Simulation summary

formula & case & theory & remark & result \\
\hline
HfO₂ (hafnium oxide) & recoil event initiated on the oxygen sublattice, baddeleyite-type monoclinic cell, a < b < c, β = 99°, recoil atom bonded to 4 Hf, 192-atom supercell at 0 K, PKA direction [-0.2 -0.29 -1], 33° off the direction to a bonded neighbour, impact parameter 0.9 Å to the O atom 2.5 Å ahead, single trajectory, PKA energy 42.8 eV & RPBE on r²SCAN geometries & not checked against measurements & stored defect energy after relaxation 5.56 eV \\
the reaction Rh(acac)(cod)* → Rh(CH3C(O)CHC(CH2)O)(cod)* + H* on Rh(111) precovered with 10.2 Si per nm² & 1.57 nm² cell, acac: acetylacetonate, cod: 1,5-cyclooctadiene & RPBE//rev-vdW-DF2 & - & transition-state energy relative to the gas-phase reactant -0.01 eV \\
monolayer of SnS-type PbGeTe₂ whose upper sublayer holds Ge and Te and whose lower sublayer holds Pb and Te & zigzag polar variant, lattice held at that of the polar form & PBEsol & not checked against measurements & total energy with respect to the polar structure 29.80 meV per 4-atom cell \\
amorphous In-Zn oxide (In:Zn = 1:5) & O atom (of a hydroxyl; neighbours Zn at 1.95 Å (which has 4 O), Zn at 2.07 Å (4 O), Zn at 2.17 Å (4 O); H at 1.011 Å; 1.01 Å from the defect) at interstitial H (charge +1; as a hydroxyl; nearest metals Zn at 2.3 Å, Zn at 2.4 Å, Zn at 2.8 Å, Zn at 2.8 Å and Zn at 2.8 Å) & r²SCAN with a full core hole & such values missed their lab check; a learned potential made the glass & shift in the O K-edge absorption threshold with respect to the same atom without the defect 1.64 eV; defect-induced shift of the same atom's O K-edge absorption centroid 1.21 eV \\
short-circuited TaN(111)/Hf₀.₅Zr₀.₅O₂(001)/TaN(111) capacitor with a polar Pca2_1 film and Ta-terminated electrodes & thickness: 8 cation planes, alloy: ordered, electrodes: TaN (B1) strained to the film, model: abrupt single-domain, P reference: cubic fluorite & LDA on r²SCAN+rVV10 geometries & not checked against measurements; an electrode reconstructed & out-of-plane electric field Ez inside the film (negative if antiparallel to P) 4.3 MV/cm \\
interfacial Sn in the Ir(111)/Si₃N₄(0001) coincidence interface (beta polymorph of Si₃N₄) & Γ = 1/1.60 atoms/nm², 25:3 interface supercell, twisted by 30°, Si₃N₄ lattice strained 3.2% and 3.2% & PBEsol & the same calculation in r2SCAN missed its lab check; an idealized interface, with no sites tried inside the Si3N4; the fracture surfaces are metastable; includes a transfer of charge that parted faces wouldn't have & solute-induced change in the work of separation per solute atom in the Rice-Wang model, solute on the Si₃N₄ side after fracture (negative = embrittling) 0.63 eV \\
EtCp adsorbed on Si-terminated NiSi2(111) precovered with 13.0 Si per nm² & 1.15 nm² cell & r²SCAN+rVV10//rev-vdW-DF2 & the same calculation in rev-vdW-DF2 missed its lab check on clean surfaces & formation energy ΔEf with respect to gaseous CH₄ and H₂ 6.81 eV; adsorption energy penalty vs. the clean surface (positive = weaker binding) -0.16 eV \\
amorphous InGaZnO_x (In/Ga/Zn molar ratio 4/1/1) & O atom (neighbours Ga at 1.80 Å (which has 4 O), In at 2.08 Å (5 O), In at 2.11 Å (6 O)), sample 5, generated by quenching, no defect introduced, smeared by 1 eV, energy axis anchored to the peak position measured for ZnO & r²SCAN with a full core hole & not checked against measurements; a learned potential made the glass & X-ray absorption cross-section σ at O K-edge peak 1 of 2 1.15 Mb; O K-edge XANES peak height (absolute cross section, 2nd of 2 peaks) 0.82 Mb \\
substitutional nitrogen (N_O) with additional fluorine near the a-HfO₂/a-In₂O₃ heterointerface & 5.5 Å deep in a-In₂O₃, measured from interface 1 & HSE06 & one site in one model; its depth differs with its charge; this method missed its lab check & isotropic HFCC (14N) of the atom with the largest spin population, charge state +5 134.2 MHz \\
clean (0001) surface of ruthenium & band of the rock of CH3 bonded to N (the 2nd highest in wavenumber of 3 such; one mode per cell) at the reacting site before the step SiMe3* → SiMe2* + Me* (earlier: SiMe3(NMe2) dissociates at its bond to NMe2), cell covering 1.0 square nanometres & PBEsol & not checked against measurements & surface-normal component of the infrared intensity per cell 0.0 km/mol \\
monoclinic arsenic triselenide & K_As, 4e Wyckoff site, 3 Se neighbours, mean distance 2.42 Å & DD-RSH-CAM & - & E(0/2-) - E_VBM 1.49 eV; E_CBM - E(0/2-) 0.67 eV \\
a-GeSe & reaction Ge-Se + H2O → Ge-OH + H-Se of one molecule with one Ge-Se bond, for one 2.4 Å bond taken because it yields a low product, with the molecule placed alongside but not yet reacted, the attacked Ge being bonded to 4 Se and the leaving Se to 2 Ge at an angle of 94° to that bond & r²SCAN+rVV10 & a learned potential made the glass & Ge···Se separation of the attacked centre and the leaving atom 2.40 angstrom; internuclear distance r between the attacked germanium and the oxygen of the attacking molecule 4.04 angstrom; separation of the migrating hydrogen from the molecule-derived oxygen 0.98 angstrom; r(leaving Se···transferred H) 2.46 angstrom \\
beta-silicon carbide & Pt_Si, total magnetization (μB): 1 for q = +1, 2 for q = 0 & HISS & the spin is unsure; such values missed their lab check & vertical emission energy for recombination of a conduction band electron with the defect in charge state +1 1.02 eV; vertical defect-to-conduction-band transition energy, initial charge 0 1.64 eV; Eem for hole capture at q = 0 (vertical, if radiative) 1.11 eV; vertical photoionization energy for hole emission from charge state +1 1.73 eV \\
fluorinated β-Ga2O3(010), with 2.9 terminal F and 8.7 bridging F per nm² & etch step *GaF3 + HCl(g) → *GaF3-Cl + H (on 1 O), where Cl is shared with Ga (HCl splitting its H-Cl bond), 1.37 nm² cell & RPBE//r²SCAN+rVV10 & not checked against measurements; other bonds change too; the product isn't quite the equation's; the surface is metastable, as it has a lower form & ΔE (separated reactants → product) -0.25 eV \\
adsorbed CH₂ on Mo(321) with preadsorbed CH₃ at 7.2 per nm² & 1.11 nm² of surface per periodic cell & rev-vdW-DF2 & this method missed its lab check on clean surfaces; the search may have missed a lower arrangement of the layer & formation energy ΔEf with respect to gaseous CH₄ and H₂ 0.34 eV; adsorption energy penalty vs. the clean surface (positive = weaker binding) 0.01 eV \\
amorphous oxide of Ga and Zn in the atomic ratio 5:1 & 12 Zn atoms, no defects, quench #5 & LAK on r²SCAN geometries & such values missed their lab check; a learned potential made the glass & average magnitude of the ⁶⁷Zn quadrupole coupling constant C_Q over all Zn atoms 18.1 MHz; mean zinc-67 quadrupolar coupling magnitude C_Q for the 10 atoms with 4 oxygen nearest neighbours 18.3 MHz \\